First-principles data

compound	space group	theory	result
Mg2NI	Pna2_1, orthorhombic	r²SCAN	calculated smallest valence-to-conduction band separation at the same k-point 2.65 eV
CdBaOS	P6_3mc, hexagonal	r²SCAN	atomic volume 23.9 A^3/atom